Calculated properties

formula  space group  system  method  remark  result
orthorhombic KLaTi$_2$O$_6$  Imm2, #44  neutral K on the La site, 40-atom cell  r2SCAN+rVV10  -  net spin magnetisation per cell 2 Bohr magnetons; largest local spin magnetic moment μ$_{spin}$ 0.126 Bohr magnetons
GaAl3As4  I-42m  neutral As vacancy, 32-atom cell  GGA-PBEsol  doubtful  net spin magnetisation per cell 0.371 Bohr magnetons; largest local spin magnetic moment μ$_{spin}$ 0.042 Bohr magnetons
rhombohedral Ba$_2$AuP  R$\bar{3}$m, #166  neutral vacant P site, 28-atom cell  DD-RSH-CAM  doubtful  net spin magnetisation per cell 1 Bohr magnetons
V3CoGaSe8  R3m  neutral V vacancy, 26-atom cell  HSE  -  net spin magnetisation per cell 5.008 Bohr magnetons; largest local spin magnetic moment μ$_{spin}$ 1.673 Bohr magnetons
tetragonal Zr$_3$GeO$_8$  I$\bar{4}$2m, #121  Cr on the Ge site, 1 in 4  r²SCAN  -  net spin magnetisation per cell 2 Bohr magnetons; largest local spin magnetic moment μ$_{spin}$ 1.657 Bohr magnetons
stannite Cu$_2$MnGeSe$_4$  -  neutral O interstitial, 32-atom cell  HISS  -  net spin magnetisation per cell 20 Bohr magnetons; largest local spin magnetic moment μ$_{spin}$ 4.569 Bohr magnetons
rhombohedral CsBiSe$_2$  R$\bar{3}$m, #166  Pb on the Bi site, 1 in 7  TASK  -  net spin magnetisation per cell 0.988 Bohr magnetons; largest local spin magnetic moment μ$_{spin}$ 0.131 Bohr magnetons
orthorhombic Pb$_3$SnSe$_4$  Cmmm, #65  Bi on the Pb site (site 2 of 2), 16.7% Bi  LDA (VWN)  doubtful  net spin magnetisation per cell 0.000 Bohr magnetons; largest local spin magnetic moment μ$_{spin}$ 0.000 Bohr magnetons
rhombohedral Ga$_6$AlAs$_7$  R3, #146  neutral vacant Ga site (site 2 of 2), 42-atom cell  r2SCAN+rVV10  doubtful  net spin magnetisation per cell 0.000 Bohr magnetons; largest local spin magnetic moment μ$_{spin}$ 0.000 Bohr magnetons
orthorhombic RbKZnGe  Amm2, #38  Pb on the K site, 1 in 8  vdW-DF2  doubtful  net spin magnetisation per cell 0.493 Bohr magnetons; largest local spin magnetic moment μ$_{spin}$ 0.180 Bohr magnetons
trigonal CsCu$_3$O$_2$  P$\bar{3}$m1, #164  Pt on the Cu site, 11.1% Pt  SCAN+rVV10  -  net spin magnetisation per cell 0.986 Bohr magnetons; largest local spin magnetic moment μ$_{spin}$ 0.294 Bohr magnetons
monoclinic NaLaFeWO$_6$  P2$_1$, #4  Lu on the La site, 1 in 4  HSE  -  net spin magnetisation per cell 16 Bohr magnetons; largest local spin magnetic moment μ$_{spin}$ 3.579 Bohr magnetons
rhombohedral ScBi$_2$InO$_6$  R3, #146  Sn on the Bi site (site 2 of 2), 1 in 8  r²SCAN  -  net spin magnetisation per cell 1 Bohr magnetons; largest local spin magnetic moment μ$_{spin}$ 0.207 Bohr magnetons
L12 VPd$_3$  -  Pt on the Pd site, 1 in 24  GGA-PBEsol  doubtful  net spin magnetisation per cell 9.53 Bohr magnetons
cubic Fe$_2$NiGa  F$\bar{4}$3m, #216  neutral vacant Ni site, 32-atom cell  GGA-PBEsol  doubtful  net spin magnetisation per cell 36.15 Bohr magnetons
2H-WSe2  P63/mmc  Li substituting for W, 1 in 18  HSE06+D3(BJ)  doubtful  net spin magnetisation per cell 1 Bohr magnetons
rhombohedral HgGeF$_6$  R$\bar{3}$, #148  Ag on the Hg site, 1 in 4  r²SCAN  -  net spin magnetisation per cell 1 Bohr magnetons; largest local spin magnetic moment μ$_{spin}$ 0.636 Bohr magnetons
monoclinic NaVO$_2$F$_2$  P2$_1$, #4  Ti on the vanadium site, 1 in 4  r2SCAN+D3(BJ)-ATM  -  net spin magnetisation per cell 1 Bohr magnetons; largest local spin magnetic moment μ$_{spin}$ 0.789 Bohr magnetons
orthorhombic ferroferric oxide  Amm2, #38  Bi on the Fe site (site 1 of 2), 1 in 18  HSE03  -  net spin magnetisation per cell 5 Bohr magnetons; largest local spin magnetic moment μ$_{spin}$ 4.097 Bohr magnetons
monoclinic Sr$_2$MnZnO$_2$S$_2$  Cm, #8  Ga on the Zn site, 1 in 4  r²SCAN  doubtful  net spin magnetisation per cell 0.125 Bohr magnetons; largest local spin magnetic moment μ$_{spin}$ 3.909 Bohr magnetons
Mg2InSbN4  Pmn21  Na substituting for Mg, 1 in 16  r²SCAN  -  net spin magnetisation per cell 1 Bohr magnetons; largest local spin magnetic moment μ$_{spin}$ 0.580 Bohr magnetons
tetragonal ordered RbMg$_{0.5}$Cd$_{0.5}$F$_3$  P4/mmm, #123  O on the F site (next to 2 Cd), 1 in 18  GGA-PBEsol  -  net spin magnetisation per cell 1 Bohr magnetons; largest local spin magnetic moment μ$_{spin}$ 0.777 Bohr magnetons
orthorhombic NbVO$_5$  Pnma, #62  Ge on the O site (site 3 of 4), 1 in 20  r2SCAN+rVV10  -  net spin magnetisation per cell 2 Bohr magnetons
ilmenite cadmium metastannate  -  neutral vacant Cd site, 40-atom cell  BEEF-vdW  -  net spin magnetisation per cell 2 Bohr magnetons; largest local spin magnetic moment μ$_{spin}$ 0.158 Bohr magnetons
wurtzite gallium phosphide  -  Ti on the Ga site, 1 in 18  BLYP  -  net spin magnetisation per cell 1 Bohr magnetons; largest local spin magnetic moment μ$_{spin}$ 0.771 Bohr magnetons
triclinic ZnN$_6$  P1, #1  Ni on the Zn site, 1 in 4  GGA-PBEsol  doubtful: it relaxed to a cell whose proportions differ from the given one's by over 8%  net spin magnetisation per cell 2 Bohr magnetons; largest local spin magnetic moment μ$_{spin}$ 1.373 Bohr magnetons
Ga3Al4P7  R3  neutral P vacancy (next to 2 Al and 2 Ga), 28-atom cell  r²SCAN  -  net spin magnetisation per cell 1 Bohr magnetons; largest local spin magnetic moment μ$_{spin}$ 0.138 Bohr magnetons
CaSnO3  R-3  Ga substituting for Sn, 12.5% Ga  PBEsol+D3  -  net spin magnetisation per cell 0.999 Bohr magnetons; largest local spin magnetic moment μ$_{spin}$ 0.111 Bohr magnetons
Cs2Mn3Se4  Ibam  neutral Mn vacancy (site 1 of 2), 36-atom cell  r2SCAN+rVV10  not the ground state  net spin magnetisation per cell 53 Bohr magnetons; largest local spin magnetic moment μ$_{spin}$ 4.488 Bohr magnetons
tetragonal zirconium silicate  I4$_1$/amd, #141  W on the Zr site, 1 in 8  GGA-PBEsol  -  net spin magnetisation per cell 2 Bohr magnetons; largest local spin magnetic moment μ$_{spin}$ 1.098 Bohr magnetons
monoclinic InCrGaF$_6$  C2, #5  neutral In self-interstitial, 27-atom cell  r2SCAN+rVV10  -  net spin magnetisation per cell 11 Bohr magnetons; largest local spin magnetic moment μ$_{spin}$ 3.240 Bohr magnetons
rhombohedral SnZrBr$_6$  R$\bar{3}$, #148  Se on the Br site, 1 in 24  DFT-LDA  doubtful: the moment doesn't fit the electron count, so bands are partly filled on this k-mesh  net spin magnetisation per cell 0.740 Bohr magnetons; largest local spin magnetic moment μ$_{spin}$ 0.222 Bohr magnetons